Calculated properties

Sc2Rh3Au3 (#47)
functional: DFT (r2SCAN)
mean atoms-in-molecules (AIM) charge on Sc: 1.66 e
mean atoms-in-molecules (AIM) charge on Rh: -0.47 e
mean atoms-in-molecules (AIM) charge on Au: -0.63 e